First-principles data

Cu$_{5}$O$_{6}$ (space group C2/m) by r2SCAN+U+rVV10 → bulk elastic modulus 129 GPa
Mg2NiO4 (space group P4122) by r2SCAN meta-GGA → bulk elastic modulus 169 GPa